mBEEF predicts that NbMo2SiC4 in P3m1 (P3m1 order with 40% unlike pairs) has an electronic density of states near the Fermi level (within about 0.4 eV) of 0.544 states/eV per atom.
DFT (PBEsol) predicts that FeCo$_{3}$Pd in P1, #1 (P1 order) has an electronic density of states near the Fermi level (within about 0.4 eV) of 1.077 states/eV per atom, a spin polarization around the Fermi energy of -55.47 %, a maximum site-projected spin moment of 2.674 μB and a ΔE vs. Cm order of -6.941 meV atom⁻¹.
DFT (PBEsol) predicts that Mn$_{2}$C in Pnnm, #58 (spins parallel) has an electronic density of states near the Fermi level (within about 0.4 eV) of 1.158 states/eV per atom, a spin polarization around the Fermi energy of 32.76 % and a maximum site-projected spin moment of 1.288 μB.
r2SCAN meta-GGA gives BaMgAg2Al in F222 (I-4m2 order) an electronic density of states near the Fermi level (within about 0.4 eV) of 0.555 states/eV per atom.
HISS+SOC predicts that Ta4Se3S5 in R3m has an electronic density of states near the Fermi level (within about 0.4 eV) of 0.369 states/eV per atom.
r²SCAN+D3(BJ) gives Sn$_{5}$SSe$_{5}$Te$_{4}$ in P3m1, #156 (+1% biaxial strain in the (0001) plane) an electronic density of states near the Fermi level (within about 0.4 eV) of 0.223 states/eV per atom, an energy relative to the unstrained structure of 1.505 meV atom⁻¹ and a mean in-plane stress (negative in compression) of 0.933 GPa.
HSE06 hybrid DFT predicts that BaFeCoP$_{2}$ in F222, #22 has an electronic density of states near the Fermi level (within about 0.4 eV) of 0.292 states/eV per atom.
DFT (PBEsol) predicts that Nb5B6 in Cmmm (+1.5% uniaxial strain along [010]) has an electronic density of states near the Fermi level (within about 0.4 eV) of 0.294 states/eV per atom, an energy relative to the unstrained structure of 3.491 meV atom⁻¹ and a uniaxial normal stress (compression negative) of 7.075 GPa.
vdW-DF3-opt2 gives ZrTaCoNi3 in R3m an electronic density of states near the Fermi level (within about 0.4 eV) of 1.160 states/eV per atom.
HISS predicts that Sc$_{3}$Hf$_{2}$ZrRu$_{3}$Ir$_{3}$ in Imm2, #44 (-2.25% biaxial strain in the (010) plane) has an electronic density of states near the Fermi level (within about 0.4 eV) of 0.115 states/eV per atom.
r²SCAN+D3(BJ) predicts that Ca$_{7}$Bi$_{3}$O$_{2}$ in I4/mmm, #139 (+0.8% biaxial strain in the (001) plane) has an electronic density of states near the Fermi level (within about 0.4 eV) of 0.405 states/eV per atom, an energy relative to the unstrained structure of 0.768 meV atom⁻¹ and a mean in-plane stress (negative in compression) of 0.585 GPa.
DFT (PBEsol) gives ScRhSn in Pnma, #62 an electronic density of states near the Fermi level (within about 0.4 eV) of 0.516 states/eV per atom, a Voigt–Reuss–Hill shear modulus of 37.17 GPa, a Young's modulus (Voigt–Reuss–Hill average) of 100.6 GPa, a Poisson's ratio (Voigt–Reuss–Hill average) of 0.353, a polycrystalline longitudinal sound velocity of 4.584 km/s and a polycrystalline shear wave velocity of 2.182 km/s.
HSE06 hybrid DFT gives Mg$_{2}$CdSnSe$_{4}$ in Pmmm, #47 an electronic density of states near the Fermi level (within about 0.4 eV) of 0.036 states/eV per atom.
MVS gives Mn$_{4}$GaAl$_{3}$ in Pmmm, #47 (spins alternating (010) planes) an electronic density of states near the Fermi level (within about 0.4 eV) of 0.458 states/eV per atom and a maximum site-projected spin moment of 3.749 μB.
DFT (PBEsol) gives AuCu$_{2}$GaTe$_{4}$ in Pmm2, #25 an electronic density of states near the Fermi level (within about 0.4 eV) of 0.518 states/eV per atom and a ΔE vs. I-42m order of 4.600 meV atom⁻¹.
GAM predicts that Mg$_{2}$Mo$_{4}$NiRh$_{5}$ in I4/mmm, #139 has an electronic density of states near the Fermi level (within about 0.4 eV) of 0.720 states/eV per atom.
SCAN+rVV10 gives YPtSiGe in C2/m, #12 an electronic density of states near the Fermi level (within about 0.4 eV) of 0.297 states/eV per atom.
HSE06 hybrid DFT predicts that MgCr$_{5}$Se$_{8}$ in F-43m, #216 has an electronic density of states near the Fermi level (within about 0.4 eV) of 0.219 states/eV per atom, a spin polarization around the Fermi energy of 99.94 % and a maximum site-projected spin moment of 3.700 μB.
HSE06 hybrid DFT predicts that SrRhAs in P2$_{1}$3, #198 has an electronic density of states near the Fermi level (within about 0.4 eV) of 0.224 states/eV per atom.
rVV10 gives Al$_{2}$P$_{4}$N$_{3}$As$_{3}$ in Amm2, #38 (on the lattice of Al2B4N3As3) an electronic density of states near the Fermi level (within about 0.4 eV) of 0.312 states/eV per atom.
SCAN+rVV10 gives Cr$_{6}$SnSi in P-3, #147 an electronic density of states near the Fermi level (within about 0.4 eV) of 0.789 states/eV per atom.
rev-vdW-DF2 predicts that MoSn$_{3}$Se$_{8}$ in P3m1, #156 (on the lattice of MoSn3S8) (remark: doubtful) has an electronic density of states near the Fermi level (within about 0.4 eV) of 0.299 states/eV per atom.
r2SCAN meta-GGA gives Pd$_{2}$Zn in Pnma, #62 an electronic density of states near the Fermi level (within about 0.4 eV) of 0.314 states/eV per atom.
TASK gives FePd$_{3}$Pt$_{5}$ in Imm2, #44 (spins ferromagnetic) an electronic density of states near the Fermi level (within about 0.4 eV) of 0.801 states/eV per atom, a spin polarization around the Fermi energy of -14.31 % and a maximum site-projected spin moment of 3.684 μB.